Computed values

We ran r2SCAN+rVV10 on the band of the Ge-O stretch of OH bonded to Ge (mixed with the motion of the slab's own bonds; the lower in wavenumber of 2 such; one mode per cell) at the reacting site after the step Ge-O-H* + Hf(NMe2)4 → Ge-O-Hf(NMe2)3* + HNMe2 (earlier: GeCl4 binds at O-H and loses Cl as HCl, then H2O replaces the grafted group's Cl with OH, releasing HCl (three times)) on Q³ α-cristobalite SiO2(101) surface (4.9 SiOH nm⁻²) (1.6 nm² cell) (remark: the product may have lower forms) and found that its mean length of the stretching bonds is 1.767 Å and its Cartesian force constant between the bond's two atoms (along the bond) is 21.1 eV/Å².

We ran rev-vdW-DF2 on the band of the Si-N stretch of NH2 bonded to Si (the lower in wavenumber of 2 such; one mode per cell) at the reacting site after the step N-HfCl(NH2)2* + NH3 → N-Hf(NH2)3* + HCl (earlier: HfCl4 binds at N-H and loses Cl as HCl, then NH3 replaces the grafted group's Cl with NH2, releasing HCl (twice)) on β-Si3N4(0001) functionalized with NH2 at 6.0/nm² and NH at 6.0/nm² (1.5 nm² cell) (remark: the product may have lower forms) and found that its mean length of the stretching bonds is 1.758 Å.